Calculated properties

Task: estimate the HISS result for Ba2B10O17 (P-1) (on the r2SCAN structure).
Answer: computed band gap 8.6 eV